Crystal  Symmetry  Case  Functional  Remark  Result
[B(C₂H₃O₂)(OH)₂](aq) + C₂H₄O₂ ⇌ [B(C₂H₃O₂)₂(OH)(H₂O)](aq)  -  ligand, in any protonation state: acetate  r2SCAN-D4/SMD//B3LYP-D4 with no outer waters  not checked against measurements, and ωB97M-V/SMD's mean absolute error on binding constants is 9.3 log units  log_10 K (25 °C) -6.5
Al₅Mo  R3̄c  v_Al-Nᵢ pair, vacant Al 18e position  RPBE + defect scattering theory  not checked against measurements; probably only metastable against splitting into two defects  orientationally averaged specific residual resistivity (dilute limit) 31.6 μΩ cm per at.%
reaction Ir(acac)3* → Ir(CH₃C(O)CC(CH₃)O)(acac)2* + H* on Ir(211) precovered with 5.5 CO per nm²  -  1.82 nm² cell, acac: acetylacetonate  RPBE//rev-vdW-DF2  the reactant is unbound in this method, so this means little  intrinsic activation energy of the surface step, from the adsorbed reactant 1.07 eV
amorphous In-Zn oxide (In:Zn = 2:1)  -  O atom (bonded to 4 In; 2.60 Å from the defect) at interstitial H (charge +1; as a hydroxyl; nearest metals Zn at 2.3 Å, In at 2.6 Å, In at 2.7 Å, In at 2.7 Å and In at 2.8 Å)  DFT (r2SCAN)  not checked against measurements; a learned potential made the glass; the structure isn't a minimum in HSE06; without the cell's charged background, about 0.2 eV higher per unit of positive charge; with the core hole its sign may differ  O 1s binding energy shift in the initial-state approximation, relative to the O mean in the pristine film -0.19 eV; defect-induced initial-state shift in the O 1s binding energy of the same atom 0.05 eV